| formula | case | functional | metastable (−/2−) level relative to the valence band maximum [eV] | metastable (2−/3−) level relative to the valence band maximum [eV] |
|---|---|---|---|---|
| ferroelectric orthorhombic HfO2 | Sc dopant on a Hf site paired with a Sr dopant on a Hf site (ScHf–SrHf) | r²SCAN | 0.77 | 0.79 |